DFT (LDA) predicts that GeSi3O8 (space group C2) (at 16 GPa) (remark: without LO-TO splitting) has a top zone-centre optical mode of 1117 cm⁻¹.

DFT (PBEsol) predicts that MgZnGeO4 (space group Imma) (-2% uniaxial strain along [100]) has an a-axis lattice constant of 5.756 Å, a cell parameter along the b axis of 5.889 Å, a lattice constant c of 8.664 Å, a ρ_calc of 5.118 g/cc, a mean nearest-neighbour distance of 1.932 Å and a shortest center-to-vertex distance in the O coordination polyhedron of 1.877 Å.

DFT (LDA) predicts that trigonal InGaAsSb (space group P3m1) (-0.8% (10-10) biaxial strain) has a lattice constant c of 7.005 Å, a ρ_calc of 5.794 g/cc, a mean nearest-neighbour distance of 2.569 Å, a shortest center-to-vertex distance in the In coordination polyhedron of 2.590 Å, a longest In bond length in the first coordination shell of 2.696 Å and a lattice strain Δd/d0 of the (10-10) planes of 0.686 %.

r²SCAN+rVV10 predicts that SnReSe4 (space group P3m1) (at 2 GPa) has a DOS near EF (about ±0.2 eV) of 0.426 states/eV per atom, a spin polarisation near the Fermi level of 8.12 % and a max. atomic spin moment ms of 2.050 μ_B.

DFT (PBE) predicts that SiWO5 (space group I4mm) (at 6 GPa) has an a-axis lattice constant of 4.923 Å, a lattice constant c of 8.389 Å, a ρ_calc of 4.768 g/cc, a mean nearest-neighbour distance of 1.705 Å, a shortest center-to-vertex distance in the Si coordination polyhedron of 1.674 Å and a longest Si bond length in the first coordination shell of 1.701 Å.

PET-OMAD-S (machine-learned potential) gives tetragonal Ga3P2Sb (space group I-4m2) (in the unit cell of Ga3As2Sb) a Hill-averaged shear modulus GH of 33.87 GPa, a VRH Young's modulus of 80.92 GPa, an elastic stiffness c11 of 93.88 GPa, an elastic stiffness c12 of 11.15 GPa, an elastic stiffness c13 of 28.01 GPa and an elastic stiffness c33 of 75.44 GPa.

hybrid DFT (HSE06) predicts that an ultrathin sheet of Sn3GeSSe7 has a computed minimum vertical band gap of 1.228 eV.

DFT (r2SCAN) predicts that orthorhombic MgHf2O5 (space group Cmcm) has an average volume per atom of 13.1 A^3/atom.

r²SCAN0 gives monoclinic Mg2ZnO3 (space group C2/c) (remark: doubtful: it includes the strain energy of another functional's geometry) an energy difference ΔE with respect to the Immm ordered configuration of -0.219 meV per atom.

PBE+D3(BJ) predicts that a sheet of Al2SeS (remark: doubtful) has a CBM effective mass of 0.55 mₑ.

MACE-MPA-0+D3(BJ) (machine-learned potential) gives monoclinic K3GaO3 (space group C2/m) an average volume per atom of 17.8 A^3/atom.

rVV10 gives orthorhombic GeS (space group Pnma) a Hill-averaged shear modulus GH of 19.11 GPa, a VRH Young's modulus of 47.48 GPa and a Poisson's ratio (Voigt–Reuss–Hill average) of 0.242.

DFT (PBEsol) gives NbNF (space group Cmmm) a formation energy per atom of -1.53 eV/atom.

DFT (PBE) gives monoclinic LuNbO4 (space group P21) a CBM effective mass of 2.07 mₑ.

DFT (PBEsol) gives trigonal PdCuAl2 (space group P-3m1) a DOS near EF (about ±0.2 eV) of 0.449 states/eV per atom and a ⟨vF⟩ of 8.219 10⁵ m/s.

PET-OMat-S+D3(BJ) (machine-learned potential) gives Ga2PAs (space group P3m1) an average volume per atom of 21.5 A^3/atom.